First-principles data

Cs2Sn2Ge2O7 [P-3m1, No. 164]
functional: DFT (r2SCAN)
number of electrons in occupied 5p states per Cs atom: 5.9
VBM-referenced center of mass of the occupied Cs 5p partial DOS: -7.22 eV
number of electrons in occupied 5s states per Sn atom: 1.5
VBM-referenced center of mass of the occupied Sn 5s partial DOS: -3.78 eV
number of electrons in occupied 5p states per Sn atom: 1.3
VBM-referenced center of mass of the occupied Sn 5p partial DOS: -2.54 eV

MgC2 [P42/mnm]
functional: DFT (r2SCAN)
number of electrons in occupied 2p states per C atom: 3.3
VBM-referenced center of mass of the occupied C 2p partial DOS: -2.10 eV

UNb2O7 [Cmcm, No. 63]
functional: r2SCAN+U
number of electrons in occupied 2p states per O atom: 4.8
occupied O 2p band centre relative to EF: -5.03 eV

MgRuRhGe [F-43m]
functional: DFT (r2SCAN)
number of electrons in occupied 4d states per Ru atom: 7.8
occupied Ru 4d band centre relative to EF: -1.98 eV
number of electrons in occupied 4d states per Rh atom: 8.6
occupied Rh 4d band centre relative to EF: -2.59 eV
number of electrons in occupied 4s states per Ge atom: 1.4
occupied Ge 4s band centre relative to EF: -9.66 eV

Mg14MnFeO16 [P4/mmm, No. 123]
functional: r2SCAN+U
number of electrons in occupied 3d states per Mn atom: 5.2
VBM-referenced center of mass of the occupied Mn 3d partial DOS: -2.62 eV
number of electrons in occupied 3d states per Fe atom: 6.2
VBM-referenced center of mass of the occupied Fe 3d partial DOS: -3.57 eV
number of electrons in occupied 2p states per O atom: 5.5
VBM-referenced center of mass of the occupied O 2p partial DOS: -4.06 eV

Hf2PdZnGe2 [Pmc2_1, No. 26]
functional: DFT (r2SCAN)
number of electrons in occupied 5d states per Hf atom: 3.2
occupied Hf 5d band centre relative to EF: -2.58 eV
number of electrons in occupied 4d states per Pd atom: 9.2
occupied Pd 4d band centre relative to EF: -4.02 eV
number of electrons in occupied 3d states per Zn atom: 9.9
occupied Zn 3d band centre relative to EF: -8.06 eV

Ir2WAl [P4/mmm]
functional: DFT (r2SCAN)
number of electrons in occupied 5d states per Ir atom: 8.0
occupied Ir 5d band centre relative to EF: -3.87 eV
number of electrons in occupied 5d states per W atom: 4.9
occupied W 5d band centre relative to EF: -3.52 eV
number of electrons in occupied 3p states per Al atom: 2.3
occupied Al 3p band centre relative to EF: -5.27 eV

niobium pentoxide [P1, No. 1]
functional: DFT (r2SCAN)
number of electrons in occupied 4d states per Nb atom: 2.5
VBM-referenced center of mass of the occupied Nb 4d partial DOS: -3.85 eV
number of electrons in occupied 2p states per O atom: 4.8
VBM-referenced center of mass of the occupied O 2p partial DOS: -2.63 eV